First-principles data

[r2SCAN+rVV10] fcc Ag(110)/cubic CdS(110) (remark: this method failed a lab check: work of separation): work of separation W_sep = 1.09 J/m^2
[r2SCAN+rVV10] Cu(111)/tetragonal zirconia-type ZrO2(101) (remark: this method failed a lab check: a work of adhesion's change between two substrates): work of separation W_sep = 0.930 J/m^2, adhesion energy Wad (capped at twice the metal's surface energy) = 0.930 J/m^2, equilibrium wetting angle θeq = 120 degrees; vs lab value: Cu on ZrO2: work of adhesion 0.65 J/m² (liquid metal)
[r2SCAN+rVV10] fcc Pt(111)/rhombohedral B13C2(0001): work of separation W_sep = 5.02 J/m^2, shortest film–substrate distance = 2.08 angstrom, contact potential difference V_CPD = 0.518 eV
[r2SCAN+rVV10] cubic PbSe(100)/tetragonal Ba2HfS4(001): work of separation W_sep = 0.470 J/m^2, shortest film–substrate distance = 3.06 angstrom, interface dipole (ID) = 0.922 eV